First-principles data

Task: estimate the EAM (force field) result for NiAg8 (I4/mmm).
Answer: elastic constant C44 53.03 GPa, νH 0.358, longitudinal wave velocity of the polycrystalline aggregate 3.926 km s⁻¹, transverse acoustic velocity vT in polycrystalline form 1.848 km s⁻¹ and elastic Debye temperature θD 243.0 K

Q: What does MACE-MPA-0 (machine-learned potential) give for CrPPt₅ (#123)?
A: The elastic constant C44 is 56.05 GPa, the νH is 0.357, the longitudinal wave velocity of the polycrystalline aggregate is 4.358 km s⁻¹, the transverse acoustic velocity vT in polycrystalline form is 2.056 km s⁻¹ and the elastic Debye temperature θD is 277.8 K.

Task: estimate the PET-OMat-S (machine-learned potential) result for HgSeTeZn (#160).
Answer: elastic constant C44 15.86 GPa, νH 0.312, longitudinal wave velocity of the polycrystalline aggregate 3.154 km s⁻¹, transverse acoustic velocity vT in polycrystalline form 1.649 km s⁻¹ and elastic Debye temperature θD 176.6 K

Q: What does MACE-MPA-0 (machine-learned potential) give for Au₈Li (#139) (on the lattice of Pt8Li)?
A: The elastic constant C44 is 81.92 GPa, the νH is 0.412, the longitudinal wave velocity of the polycrystalline aggregate is 4.258 km s⁻¹, the transverse acoustic velocity vT in polycrystalline form is 1.646 km s⁻¹ and the elastic Debye temperature θD is 224.6 K.

Q: What does SevenNet-l3i5 (machine-learned potential) give for Bi₅GeS₄ (#87)?
A: The elastic constant C44 is 1.38 GPa and the νH is 0.422.

Task: estimate the PET-MAD-S 1.6 (machine-learned potential) result for AgLa₄Mg₃ (#123).
Answer: elastic constant C44 20.34 GPa and νH 0.385

Q: What does MACE-MPA-0+D3(BJ) (machine-learned potential) give for GaLiS₄Zn₂ (#121)?
A: The elastic constant C44 is 42.60 GPa, the νH is 0.319, the longitudinal wave velocity of the polycrystalline aggregate is 5.371 km s⁻¹, the transverse acoustic velocity vT in polycrystalline form is 2.769 km s⁻¹ and the elastic Debye temperature θD is 342.8 K.

Q: What does EAM (force field) give for CoTa₂ (#140)?
A: The elastic constant C44 is 53.42 GPa, the νH is 0.362, the longitudinal wave velocity of the polycrystalline aggregate is 3.916 km s⁻¹, the transverse acoustic velocity vT in polycrystalline form is 1.823 km s⁻¹ and the elastic Debye temperature θD is 243.9 K.

Task: estimate the PET-OMat-S (machine-learned potential) result for Co₅Fe₇MnNi (#99).
Answer: elastic constant C44 116.0 GPa, νH 0.341, longitudinal wave velocity of the polycrystalline aggregate 5.602 km s⁻¹, transverse acoustic velocity vT in polycrystalline form 2.752 km s⁻¹ and elastic Debye temperature θD 408.6 K

Q: What does MACE-MPA-0 (machine-learned potential) give for Zr2Ni12Si7 (P-3)?
A: The elastic constant C44 is 87.64 GPa, the νH is 0.315, the longitudinal wave velocity of the polycrystalline aggregate is 6.072 km s⁻¹, the transverse acoustic velocity vT in polycrystalline form is 3.156 km s⁻¹ and the elastic Debye temperature θD is 451.9 K.

Task: estimate the SevenNet-l3i5 (machine-learned potential) result for KS₂Sc (#194).
Answer: elastic constant C44 26.99 GPa, νH 0.264, longitudinal wave velocity of the polycrystalline aggregate 5.874 km s⁻¹, transverse acoustic velocity vT in polycrystalline form 3.327 km s⁻¹ and elastic Debye temperature θD 386.1 K

Task: estimate the MACE-MPA-0 (machine-learned potential) result for AlCu₃Nb₂ (#194).
Answer: elastic constant C44 61.49 GPa, νH 0.319, longitudinal wave velocity of the polycrystalline aggregate 5.511 km s⁻¹, transverse acoustic velocity vT in polycrystalline form 2.844 km s⁻¹ and elastic Debye temperature θD 390.6 K

Q: What does PET-MAD-S 1.6 (machine-learned potential) give for AuPd₆Pt (#123)?
A: The elastic constant C44 is 55.89 GPa, the νH is 0.392, the longitudinal wave velocity of the polycrystalline aggregate is 3.974 km s⁻¹, the transverse acoustic velocity vT in polycrystalline form is 1.673 km s⁻¹ and the elastic Debye temperature θD is 226.7 K.

Q: What does SevenNet-0 (machine-learned potential) give for Be3Zn3Se4Te2 (P3m1)?
A: The elastic constant C44 is 19.10 GPa, the νH is 0.339, the longitudinal wave velocity of the polycrystalline aggregate is 4.309 km s⁻¹, the transverse acoustic velocity vT in polycrystalline form is 2.126 km s⁻¹ and the elastic Debye temperature θD is 252.6 K.

Q: What does SevenNet-0 (machine-learned potential) give for Cd₅Hg₂S₇ (#119)?
A: The elastic constant C44 is 17.16 GPa, the νH is 0.401, the longitudinal wave velocity of the polycrystalline aggregate is 3.455 km s⁻¹, the transverse acoustic velocity vT in polycrystalline form is 1.408 km s⁻¹ and the elastic Debye temperature θD is 159.1 K.

Task: estimate the PET-OMat-S (machine-learned potential) result for CoCuNi₂Pd₄ (#99).
Answer: elastic constant C44 97.93 GPa, νH 0.327, longitudinal wave velocity of the polycrystalline aggregate 4.907 km s⁻¹, transverse acoustic velocity vT in polycrystalline form 2.487 km s⁻¹ and elastic Debye temperature θD 350.1 K

Q: What does MACE-MPA-0 (machine-learned potential) give for CoCu₅ (#123)?
A: The elastic constant C44 is 83.66 GPa, the νH is 0.332, the longitudinal wave velocity of the polycrystalline aggregate is 4.857 km s⁻¹, the transverse acoustic velocity vT in polycrystalline form is 2.434 km s⁻¹ and the elastic Debye temperature θD is 356.5 K.

Task: estimate the PET-OMat-S (machine-learned potential) result for Al₁₂CoPt₃ (#123).
Answer: elastic constant C44 23.70 GPa, νH 0.379, longitudinal wave velocity of the polycrystalline aggregate 5.200 km s⁻¹, transverse acoustic velocity vT in polycrystalline form 2.293 km s⁻¹ and elastic Debye temperature θD 314.4 K

Task: estimate the SevenNet-l3i5 (machine-learned potential) result for Al₃CoMo₂ (#166).
Answer: elastic constant C44 92.17 GPa, νH 0.334, longitudinal wave velocity of the polycrystalline aggregate 7.220 km s⁻¹, transverse acoustic velocity vT in polycrystalline form 3.603 km s⁻¹ and elastic Debye temperature θD 500.3 K

Task: estimate the optPBE-vdW result for AuAlTe2 (I-42d).
Answer: elastic constant C44 23.44 GPa, νH 0.338, longitudinal wave velocity of the polycrystalline aggregate 3.334 km s⁻¹, transverse acoustic velocity vT in polycrystalline form 1.650 km s⁻¹ and elastic Debye temperature θD 175.0 K

Q: What does EAM (force field) give for Al₂Co₃W (#123) (remark: doubtful: it relaxed to a cell whose proportions differ from the given one's by over 8%)?
A: The elastic constant C44 is 77.40 GPa, the νH is 0.354, the longitudinal wave velocity of the polycrystalline aggregate is 4.595 km s⁻¹, the transverse acoustic velocity vT in polycrystalline form is 2.185 km s⁻¹ and the elastic Debye temperature θD is 304.1 K.

Task: estimate the HSE06 result for K2Cu (P6/mmm).
Answer: elastic constant C44 0.64 GPa

Task: estimate the PET-OMat-S (machine-learned potential) result for Si₂Tc₃Te₆ (#163).
Answer: elastic constant C44 32.69 GPa, νH 0.303, longitudinal wave velocity of the polycrystalline aggregate 3.782 km s⁻¹, transverse acoustic velocity vT in polycrystalline form 2.011 km s⁻¹ and elastic Debye temperature θD 232.1 K

Q: What does MACE-MPA-0 (machine-learned potential) give for CoIrPt₂Sc₄ (#166)?
A: The elastic constant C44 is 40.49 GPa, the νH is 0.353, the longitudinal wave velocity of the polycrystalline aggregate is 4.461 km s⁻¹, the transverse acoustic velocity vT in polycrystalline form is 2.125 km s⁻¹ and the elastic Debye temperature θD is 277.3 K.

Task: estimate the SevenNet-l3i5 (machine-learned potential) result for Ru3PtNi2 (P3m1).
Answer: elastic constant C44 56.63 GPa, νH 0.365, longitudinal wave velocity of the polycrystalline aggregate 5.194 km s⁻¹, transverse acoustic velocity vT in polycrystalline form 2.393 km s⁻¹ and elastic Debye temperature θD 336.7 K

Task: estimate the PET-MAD-S 1.6 (machine-learned potential) result for AsF₅Fr₂O (#107).
Answer: elastic constant C44 3.44 GPa, νH 0.373, longitudinal wave velocity of the polycrystalline aggregate 2.401 km s⁻¹, transverse acoustic velocity vT in polycrystalline form 1.079 km s⁻¹ and elastic Debye temperature θD 131.1 K

Q: What does PBEsol give for L12 Rh₃Ta?
A: The elastic constant C44 is 210.3 GPa, the νH is 0.258, the longitudinal wave velocity of the polycrystalline aggregate is 6.039 km s⁻¹, the transverse acoustic velocity vT in polycrystalline form is 3.448 km s⁻¹ and the elastic Debye temperature θD is 470.9 K.

Q: What does MACE-MPA-0 (machine-learned potential) give for Co4IrAl5 (P4/mmm)?
A: The elastic constant C44 is 132.9 GPa, the νH is 0.259, the longitudinal wave velocity of the polycrystalline aggregate is 6.752 km s⁻¹, the transverse acoustic velocity vT in polycrystalline form is 3.851 km s⁻¹ and the elastic Debye temperature θD is 555.8 K.

Q: What does MACE-MPA-0 (machine-learned potential) give for Co₈Ga (#139)?
A: The elastic constant C44 is 122.0 GPa, the νH is 0.296, the longitudinal wave velocity of the polycrystalline aggregate is 5.752 km s⁻¹, the transverse acoustic velocity vT in polycrystalline form is 3.097 km s⁻¹ and the elastic Debye temperature θD is 459.4 K.

Task: estimate the PET-MAD-S 1.6 (machine-learned potential) result for Al₂Ir₃Ta (#123) (at 5 GPa).
Answer: elastic constant C44 139.1 GPa, νH 0.267, longitudinal wave velocity of the polycrystalline aggregate 5.102 km s⁻¹, transverse acoustic velocity vT in polycrystalline form 2.876 km s⁻¹ and elastic Debye temperature θD 395.1 K

Task: estimate the PBEsol result for Pb3H4Br2 (P-3m1).
Answer: elastic constant C44 3.53 GPa

Task: estimate the PET-OMAD-S (machine-learned potential) result for LuInSe2 (R3m).
Answer: elastic constant C44 22.66 GPa, νH 0.279, longitudinal wave velocity of the polycrystalline aggregate 3.081 km s⁻¹, transverse acoustic velocity vT in polycrystalline form 1.705 km s⁻¹ and elastic Debye temperature θD 190.6 K